Simulation summary

We ran HSE06 on Sr6Se2TeS3 (Cm, monoclinic) and found that its mean atomic volume is 30.2 Å³ per atom.
We ran HSEsol on the (100) surface of NbSn2 (I4/mmm, tetragonal) (3.6 Å film) (remark: doubtful: it includes the strain energy of another functional's geometry) and found that its surface energy γ is 1.54 J/m2.
When Rb substituting for K in K2SrCd2O4 (C2/m) (1 in 6) is calculated with LDA (remark: doubtful: it includes the strain energy of another functional's geometry), the substitution energy E_sub is 0.16 eV.
When PdNi3B2 (Fmm2) is calculated with PBEsol, the mean atomic volume is 9.3 Å³ per atom.
We ran PBEsol on Re incorporated on the Mn sublattice (ReMn) in Ti2MnPd9 (P4/mmm, tetragonal) (1 in 4) and found that its average DOS within approximately ±0.4 eV of the Fermi level is 0.448 states/eV per atom, its spin polarization ratio near the Fermi energy is 11.92 %, its total magnetic moment per cell is 13.98 μ_B and its largest local spin magnetic moment μ_spin is 4.118 μ_B.
When the (010) surface of Hg5Se3Te2 (Imm2) (11.1 Å film) is calculated with HSEsol, the calculated lowest direct bandgap is 0.783 eV.
We ran PBEsol on Au incorporated on the Pd sublattice (AuPd) (11-fold site) in BaPd4B (Pnma, orthorhombic) (1 in 16) and found that its substitution energy E_sub is 0.08 eV.
We ran LDA on neutral antisite Ga on the In sublattice (GaIn) (site 2 of 5) in ordered In0.625Ga0.375P0.75As0.25 (Pm, monoclinic) (32-atom cell, from the pure elements) (remark: doubtful: it includes the strain energy of another functional's geometry) and found that its formation energy E_f is -0.07 eV.
We ran rVV10 on an ultrathin sheet of ordered NbMoS1.5Se2.5 (Cm, monoclinic) (1 layer) (remark: doubtful) and found that its valence band maximum below the vacuum level is 5.80 eV.
When the (010) surface of ordered In0.5Ga1.5NAs (Cm, monoclinic) (3.6 Å film) is calculated with r2SCAN+D3(BJ), the electron affinity is 3.33 eV.
We ran OFR2 on Ru2Rh (P-3m1, trigonal) and found that its average DOS within approximately ±0.2 eV of the Fermi level is 1.002 states/eV per atom.
We ran optB88-vdW on the (0001) surface of D019 Ni3In (6.2 Å film) and found that its average DOS within approximately ±0.2 eV of the Fermi level is 1.333 states/eV per atom and its largest local spin magnetic moment μ_spin is 0.324 μ_B.
When a neutral B interstitial (B_i) in Sc2HfB6 (P6/mmm, hexagonal) (27-atom cell) is calculated with r²SCAN, the maximum displacement of a host atom from its unrelaxed position is 0.725 Å.
When Ti3Se (I-4, tetragonal) is calculated with SevenNet-l3i5 (machine-learned potential), the G_VRH is 39.54 GPa, the Hill Young's modulus EH is 105.8 GPa, the stiffness matrix element C11 is 162.0 GPa, the stiffness matrix element C12 is 99.21 GPa, the stiffness matrix element C13 is 72.13 GPa and the stiffness matrix element C33 is 171.5 GPa.
We ran PBEsol on Hf incorporated on the Ti sublattice (HfTi) (next to 4 Pt, 4 Ti and 4 Zn) in Ti3Pt2Zn (Pmma, orthorhombic) (1 in 12) and found that its unit-cell parameter a is 13.52 Å, its b is 2.822 Å, its unit cell dimension c is 4.754 Å, its average of the 12 shortest interatomic distances from the doping site is 2.793 Å and its ΔV/V (per-atom volumes) is 1.435 %.
When Y3Ag2Al (C2/m, monoclinic) is calculated with PET-OMAD-S (machine-learned potential), the incompressibility is 67 GPa.